Calculated properties

alpha-quartz silica, C_{Si} center; DD-RSH-CAM (remark: the host's gap may be too wide); (+1/0) charge transition level above the VBM: 3.16 eV; (+1/0) charge transition level below the CBM: 7.76 eV; (0/-2) charge transition level above the VBM: 9.76 eV; (0/-2) charge transition level below the CBM: 1.16 eV
O_i in a-In-Zn-O (In:Zn = 2:1), at a site where it rests at charge 0 as a peroxide ion, with O bonded to In at 2.21 Å, In at 2.27 Å, In at 2.27 Å, and O bonded to In at 2.09 Å, In at 2.36 Å, In at 2.64 Å; DFT (r2SCAN) (remark: a learned potential made the glass; not checked against measurements, and a related check on crystals missed; one site in one model); (0/-2) charge transition level above the VBM: 0.28 eV
2H-molybdenum disulfide, C_{i} center; DD-RSH-CAM (remark: a lower state may be missing; this method missed its lab check); (0/-1) charge transition level above the VBM: 0.74 eV; (0/-1) charge transition level below the CBM: 0.72 eV; (-1/-2) charge transition level above the VBM: 1.12 eV; (-1/-2) charge transition level below the CBM: 0.35 eV
cuprite cuprous oxide, P_{Cu} center; hybrid DFT (HSE06) (remark: spin-orbit coupling matters here, and is left out); (+1/-1) charge transition level above the VBM: 1.04 eV; (+1/-1) charge transition level below the CBM: 0.99 eV; (-1/-2) charge transition level above the VBM: 1.50 eV; (-1/-2) charge transition level below the CBM: 0.53 eV
rhombohedral lanthanum aluminate, Sb_{La} center; DD-RSH-CAM (remark: r2SCAN misplaces the host's 4f levels; the host's gap may be too wide); (+2/0) charge transition level above the VBM: 2.20 eV; (+2/0) charge transition level below the CBM: 4.19 eV
α-Al2O3 (R-3c), Cu on Al's site; hybrid DFT (HSE06) (remark: less sure for a partly filled d or f shell; the host's gap may be too narrow; this method missed its lab check); (+1/0) charge transition level above the VBM: 0.34 eV; (+1/0) charge transition level below the CBM: 7.77 eV; (0/-1) charge transition level above the VBM: 2.58 eV; (0/-1) charge transition level below the CBM: 5.53 eV; (-1/-2) charge transition level above the VBM: 5.11 eV; (-1/-2) charge transition level below the CBM: 3.00 eV
wurtzite cadmium selenide, Cr_{i} center; r2SCAN+rVV10 with HSE06 band edges (remark: a lower state may be missing; spin-orbit coupling matters here, and is left out; less sure for a partly filled d or f shell); (+2/+1) charge transition level above the VBM: 0.83 eV; (+2/+1) charge transition level below the CBM: 0.76 eV
α-beryllium oxide, C_{O} center; G₀W₀@r2SCAN + r2SCAN relaxation energies (remark: the host's gap may be too narrow; not converged with the cell's size; not checked against measurements); (-1/-2) charge transition level above the VBM: 5.95 eV
Be interstitial in hydrogenated amorphous silicon carbonitride (a-SiCN:H, 39 at.% H), lowest-energy site per supercell, averaged over supercells; PBEsol on r2SCAN geometries (remark: not checked against measurements; the glass is a bond-switching model); (+2/0) charge transition level above the VBM: 0.93 eV
single W atom adsorbed on a suspended h-BN monolayer; r2SCAN+rVV10 (remark: such values missed their lab check); (+1/0) charge transition level above the VBM: 1.20 eV; (+1/0) charge transition level relative to the vacuum level: -4.85 eV; (0/-1) charge transition level above the VBM: 4.53 eV; (0/-1) charge transition level relative to the vacuum level: -1.51 eV
monoclinic hafnium oxide (P2_1/c, #14), Mo_{Hf} center, total spin moment of 2 μB in the 0 charge state and 3 μB in the -1 charge state; DFT (r2SCAN) (remark: this method missed its lab check); (0/-1) charge transition level above the VBM: 3.30 eV; (0/-1) charge transition level below the CBM: 1.28 eV
diamond cubic silicon (Fd-3m, #227), Na_{Si} center; hybrid DFT (HSE06); (+1/0) charge transition level above the VBM: 0.43 eV; (+1/0) charge transition level below the CBM: 0.71 eV; vs measured: Si (Fd-3m): defect level below the conduction band 0.0315 eV (for Na, donor, electrical)